Computed values

Formula, Space group, Case, measured, Theory, Remark, Result
La2ScAlO6, P4/mmm, -, -, PET-OMat-S (machine-learned potential), without LO-TO splitting, highest phonon wavenumber at q = 0 (without LO–TO splitting) 725 cm^-1
Ta2LiRbO6, #155, on the lattice of KLiTa2O6, -, HSE06, -, calculated electronic band gap 3.84 eV
NiPtGe2, #14, -1.2% uniaxial strain along [001], -, CHGNet 0.3.0 (machine-learned potential), doubtful: it relaxed to a cell whose proportions differ from the given one's by over 8%, average volume per atom 15.5 Å³/atom
GaIn3Se3S, #156, -, -, LDA, -, calculated Eg^dir 0.188 eV
TiC, #156, -, "TiC (Fm-3m): formation enthalpy -184.1 kJ/mol (298.15 K, oxygen bomb calorimetry)", PET-OMat-S (machine-learned potential), -, formation energy 0.05 eV/atom
In2SSe2, P-3m1, -, -, LDA, -, B0 37 GPa
Ru2LaGe2, #139, +1% biaxial strain in the (110) plane, -, PBEsol, -, DOS near EF (about ±0.2 eV) 0.474 states/eV per atom; strain energy 2.930 meV per atom; average of the two in-plane principal stresses (tension taken as positive) 2.472 GPa
InGa7Se8, P3m1, +3.6% shear strain between [1-100] and [0001], -, HSE06@PBE, -, calculated electronic band gap 1.51 eV